Simulation summary

Formula  Symmetry  experiment  Theory  Remark  Formation energy [eV atom⁻¹]
intermetallic Cu₅Al  P2/m, no. 10  -  MACE-MPA-0 (machine-learned potential)  -  -0.09
WTeSe  Pm  -  PET-OMAD-S (machine-learned potential)  doubtful: it includes the strain energy of another functional's geometry  -0.30
zinc-blende InSb  F-43m  formation enthalpy -30.5 kJ/mol (298.15 K)  PBE  doubtful: it includes the strain energy of another functional's geometry  -0.11
TaNbV2O10  P1  -  TPSS  doubtful: it includes the strain energy of another functional's geometry  -2.45
PbSnO₂ (lead tin oxide)  P4mm, no. 99  -  MACE-MPA-0 (machine-learned potential)  doubtful: it includes the strain energy of another functional's geometry  -1.34
Sn3PbS4  Pm-3m  -  r2SCAN  -  -0.47
PdPt3SiGe3  I4mm  -  LDA  doubtful: it includes the strain energy of another functional's geometry  -0.47
zinc blende ZnSe  -  formation enthalpy -163 kJ/mol (298 K)  PBE  doubtful: it includes the strain energy of another functional's geometry  -0.66
CsCl-type CsI  Pm-3m  formation enthalpy -346.6 kJ/mol (298 K)  r2SCAN  doubtful: it includes the strain energy of another functional's geometry  -1.91
ZrSSe  P3m1  -  rev-vdW-DF2  -  -1.56
VWCo₂Si₂ (vanadium tungsten cobalt silicide)  Pmc2₁, no. 26  -  r2SCAN  doubtful: it includes the strain energy of another functional's geometry  -0.44
Si5GeN8  I-4  -  PBEsol  -  -0.96